Computed values

With PBEsol+D3, we obtain for Cs2SiCl5Br [I4mm] a harmonic average of the effective mass of holes over crystal directions of 1.369 m0.
With DFT (PBEsol), we obtain for SrPbHf2O6 [Imm2] a harmonic average of the effective mass of holes over crystal directions of 1.795 m0, an isotropic shear modulus μ (Hill approximation) of 80.62 GPa, a Hill Young's modulus EH of 208.0 GPa, a Poisson's ratio (Hill) of 0.290 and a longitudinal acoustic velocity (polycrystalline average) of 5.473 km/s.
With DFT-LDA, we obtain for Sn3S4Se2 [P3m1] a harmonic average of the effective mass of holes over crystal directions of 1.190 m0.
Calculations on BaAgAuF6 [C2] with DFT (r2SCAN) yield a harmonic average of the effective mass of holes over crystal directions of 1.808 m0.
With rVV10, we obtain for B6P5N [P-62m] a harmonic average of the effective mass of holes over crystal directions of 0.221 m0 and a maximum zone-centre phonon frequency ω_max of the modelled cell of 1070 cm⁻¹.
With DFT (r2SCAN), we obtain for MgCdSi2Sb4 [I-4] a harmonic average of the effective mass of holes over crystal directions of 0.159 m0 and a maximum zone-centre phonon frequency ω_max of the modelled cell of 336.1 cm⁻¹.
With DFT (r2SCAN), we obtain for Ga7P5As2 [R3m] a harmonic average of the effective mass of holes over crystal directions of 0.243 m0.
With DFT (PBEsol), we obtain for ordered Ga0.4Al0.6N [R3m] a harmonic average of the effective mass of holes over crystal directions of 0.619 m0, an isotropic shear modulus μ (Hill approximation) of 112.8 GPa, a Hill Young's modulus EH of 283.9 GPa, an elastic stiffness constant C11 of 383.6 GPa and an elastic stiffness constant C12 of 119.5 GPa.